First-principles data

r2SCAN + spin-orbit coupling run on emplectite (BiCuS2) finished: SOC-induced valence-band spin splitting = 0.00 meV, k-linear spin-splitting coefficient of the valence band = 0.00 eV Å, conduction-band spin splitting = 0.00 meV, spin-splitting coefficient α for conduction electrons = 0.00 eV Å
r2SCAN + spin-orbit coupling run on orthorhombic perovskite calcium zirconium sulfide finished: SOC-induced valence-band spin splitting = 0.00 meV, k-linear spin-splitting coefficient of the valence band = 0.00 eV Å, conduction-band spin splitting = 0.00 meV, spin-splitting coefficient α for conduction electrons = 0.00 eV Å
r2SCAN + spin-orbit coupling run on TlPSeS2 (space group No. 71) finished: SOC-induced valence-band spin splitting = 0.00 meV, k-linear spin-splitting coefficient of the valence band = 0.00 eV Å, conduction-band spin splitting = 0.00 meV, spin-splitting coefficient α for conduction electrons = 0.00 eV Å
r2SCAN + spin-orbit coupling run on Hg3SiS2F6 (space group No. 164) finished: SOC-induced valence-band spin splitting = 0.00 meV, k-linear spin-splitting coefficient of the valence band = 0.00 eV Å, conduction-band spin splitting = 0.00 meV, spin-splitting coefficient α for conduction electrons = 0.00 eV Å
r2SCAN + spin-orbit coupling run on ordered Rb0.5Na0.5AsO3 (space group No. 15) finished: SOC-induced valence-band spin splitting = 0.00 meV, k-linear spin-splitting coefficient of the valence band = 0.00 eV Å, conduction-band spin splitting = 0.00 meV, spin-splitting coefficient α for conduction electrons = 0.00 eV Å
r2SCAN + spin-orbit coupling run on C14H14BrNO3 (space group No. 2) finished: SOC-induced valence-band spin splitting = 0.00 meV, k-linear spin-splitting coefficient of the valence band = 0.00 eV Å, conduction-band spin splitting = 0.00 meV, spin-splitting coefficient α for conduction electrons = 0.00 eV Å
r2SCAN + spin-orbit coupling run on C10H8BiCl3N2 (space group No. 2) finished: SOC-induced valence-band spin splitting = 0.00 meV, k-linear spin-splitting coefficient of the valence band = 0.00 eV Å, conduction-band spin splitting = 0.00 meV, spin-splitting coefficient α for conduction electrons = 0.00 eV Å
r2SCAN + spin-orbit coupling run on RbIn(SeO3)2 (space group No. 62) finished: SOC-induced valence-band spin splitting = 0.00 meV, k-linear spin-splitting coefficient of the valence band = 0.00 eV Å, conduction-band spin splitting = 0.00 meV, spin-splitting coefficient α for conduction electrons = 0.00 eV Å
r2SCAN + spin-orbit coupling run on KC3O5N4H (space group No. 2) finished: SOC-induced valence-band spin splitting = 0.00 meV, k-linear spin-splitting coefficient of the valence band = 0.00 eV Å, conduction-band spin splitting = 0.00 meV, spin-splitting coefficient α for conduction electrons = 0.00 eV Å
r2SCAN + spin-orbit coupling run on ScSI (space group No. 59) finished: SOC-induced valence-band spin splitting = 0.00 meV, k-linear spin-splitting coefficient of the valence band = 0.00 eV Å, conduction-band spin splitting = 0.00 meV, spin-splitting coefficient α for conduction electrons = 0.00 eV Å
r2SCAN + spin-orbit coupling run on NaCaCl3 (space group No. 148) finished: SOC-induced valence-band spin splitting = 0.00 meV, k-linear spin-splitting coefficient of the valence band = 0.00 eV Å, conduction-band spin splitting = 0.00 meV, spin-splitting coefficient α for conduction electrons = 0.00 eV Å
r2SCAN + spin-orbit coupling run on Li4PtGeO6 (space group No. 5) finished: SOC-induced valence-band spin splitting = 26 meV, k-linear spin-splitting coefficient of the valence band = 0.19 eV Å, conduction-band spin splitting = 28 meV, spin-splitting coefficient α for conduction electrons = 0.13 eV Å
r2SCAN + spin-orbit coupling run on RbVO2(HPO4) (space group No. 61) finished: SOC-induced valence-band spin splitting = 0.00 meV, k-linear spin-splitting coefficient of the valence band = 0.00 eV Å, conduction-band spin splitting = 0.00 meV, spin-splitting coefficient α for conduction electrons = 0.00 eV Å
r2SCAN + spin-orbit coupling run on BaCrThN4 (space group No. 11) finished: SOC-induced valence-band spin splitting = 0.00 meV, k-linear spin-splitting coefficient of the valence band = 0.00 eV Å, conduction-band spin splitting = 0.00 meV, spin-splitting coefficient α for conduction electrons = 0.00 eV Å
r2SCAN + spin-orbit coupling run on Ba3Ti4Nb4O21 (space group C2/c) finished: SOC-induced valence-band spin splitting = 0.00 meV, k-linear spin-splitting coefficient of the valence band = 0.00 eV Å, conduction-band spin splitting = 0.00 meV, spin-splitting coefficient α for conduction electrons = 0.00 eV Å
r2SCAN + spin-orbit coupling run on Rb4Hf5O12 (space group No. 164) finished: SOC-induced valence-band spin splitting = 0.00 meV, k-linear spin-splitting coefficient of the valence band = 0.00 eV Å, conduction-band spin splitting = 0.00 meV, spin-splitting coefficient α for conduction electrons = 0.00 eV Å
r2SCAN + spin-orbit coupling run on lithium peroxide (space group No. 12) finished: SOC-induced valence-band spin splitting = 0.00 meV, k-linear spin-splitting coefficient of the valence band = 0.00 eV Å, conduction-band spin splitting = 0.00 meV, spin-splitting coefficient α for conduction electrons = 0.00 eV Å
r2SCAN + spin-orbit coupling run on calcium amidoborane (space group No. 5) finished: SOC-induced valence-band spin splitting = 0.00 meV, conduction-band spin splitting = 0.00 meV
r2SCAN + spin-orbit coupling run on CsV(PO4)2 (space group No. 12) finished: SOC-induced valence-band spin splitting = 0.00 meV, k-linear spin-splitting coefficient of the valence band = 0.00 eV Å, conduction-band spin splitting = 0.00 meV, spin-splitting coefficient α for conduction electrons = 0.00 eV Å
r2SCAN + spin-orbit coupling run on C7H14Ag2N4S2 (space group No. 2) finished: SOC-induced valence-band spin splitting = 0.00 meV, k-linear spin-splitting coefficient of the valence band = 0.00 eV Å, conduction-band spin splitting = 0.00 meV, spin-splitting coefficient α for conduction electrons = 0.00 eV Å
r2SCAN + spin-orbit coupling run on C10H13NO3 (space group No. 2) finished: SOC-induced valence-band spin splitting = 0.00 meV, k-linear spin-splitting coefficient of the valence band = 0.00 eV Å, conduction-band spin splitting = 0.00 meV, spin-splitting coefficient α for conduction electrons = 0.00 eV Å
r2SCAN + spin-orbit coupling run on K2LiPaS4 (space group No. 10) finished: SOC-induced valence-band spin splitting = 0.00 meV, k-linear spin-splitting coefficient of the valence band = 0.00 eV Å, conduction-band spin splitting = 0.00 meV, spin-splitting coefficient α for conduction electrons = 0.00 eV Å
r2SCAN + spin-orbit coupling run on Bi3O2Se3 (space group No. 139) finished: SOC-induced valence-band spin splitting = 0.00 meV, k-linear spin-splitting coefficient of the valence band = 0.00 eV Å, conduction-band spin splitting = 0.00 meV, spin-splitting coefficient α for conduction electrons = 0.00 eV Å
r2SCAN + spin-orbit coupling run on ordered Rb0.5K1.5CdH4 (space group No. 164) finished: SOC-induced valence-band spin splitting = 0.00 meV, k-linear spin-splitting coefficient of the valence band = 0.00 eV Å, conduction-band spin splitting = 0.00 meV, spin-splitting coefficient α for conduction electrons = 0.00 eV Å